Computed values

With r²SCAN, we obtain for a Zn atom (neighbours O at 1.82, 1.87 and 2.02 Å; nearest metal Ga at 2.86 Å; 2.08 Å from the defect) at an O vacancy with one H 2.4 Å away (charge 0; as H on metal; the missing O was bonded to 1 Ga and 3 Zn; the metals nearest to the vacant site are Ga at 1.7 Å, Zn at 2.1 Å, Zn at 2.1 Å, Zn at 2.5 Å and Ga at 3.2 Å) in a-Ga-Zn-O (cation ratio Ga:Zn = 1:5) (remark: not checked against measurements; a learned potential made the glass; the isotropic part lacks core polarization; this form is never the stable one in HSE06) an isotropic ⁶⁷Zn hyperfine coupling of -9.1 MHz, a principal ⁶⁷Zn hyperfine value (smallest in size) of -3.2 MHz, a principal ⁶⁷Zn hyperfine value (middle in size) of -10.0 MHz and a principal ⁶⁷Zn hyperfine value (largest in size) of -14.0 MHz.
With r²SCAN, we obtain for a Zn atom (neighbours O at 1.86, 1.94 and 2.02 Å; nearest metal Zn at 2.84 Å; 2.21 Å from the defect) at an O vacancy with one H 3.5 Å away (charge 0; as H on metal; the missing O was bonded to 1 In, 1 Ga and 2 Zn; the metals nearest to the vacant site are Zn at 1.6 Å, Ga at 2.1 Å, Zn at 2.2 Å, Zn at 2.2 Å and Zn at 3.6 Å) in amorphous InGaZnO4 (remark: not checked against measurements; a learned potential made the glass; the isotropic part lacks core polarization; this form is never the stable one in HSE06) an isotropic ⁶⁷Zn hyperfine coupling of 62.5 MHz, a principal ⁶⁷Zn hyperfine value (smallest in size) of 55.7 MHz, a principal ⁶⁷Zn hyperfine value (middle in size) of 57.8 MHz and a principal ⁶⁷Zn hyperfine value (largest in size) of 73.9 MHz.